* SrIr₂CuGa₄ (space group R3̄m): PET-OMat-S (machine-learned potential) elastic constant C44 27.75 GPa, Poisson's ratio (Hill average) 0.356, longitudinal speed of sound in a polycrystal 3.439 km/s, transverse speed of sound in a polycrystal 1.626 km/s, elastic Debye temperature 206.4 K